Computed values

With rev-vdW-DF2, we obtain for the reaction HCOOH* → CHOH* + O* on Ru(0001) precovered with 5.9 CO per nm² (1.02 nm² cell) (remark: this method missed its lab check on clean surfaces' barriers; an adsorbed state may be short-lived) a reverse activation energy relative to the separately adsorbed products of 1.44 eV.
Calculations on the reaction Mo((CH3)3CN)2(N(CH3)2)2* → Mo((CH3)3CN)(N(CH3)2)2* + (CH3)3CN* on Mo(110) precovered with 9.1 O per nm² (1.75 nm² cell) with r2SCAN+rVV10//rev-vdW-DF2 (remark: the same calculation in rev-vdW-DF2 missed its lab check on clean surfaces' barriers) yield a reverse activation energy relative to the separately adsorbed products of 2.79 eV and an Ea,app (from the gas-phase reactant) of -3.17 eV.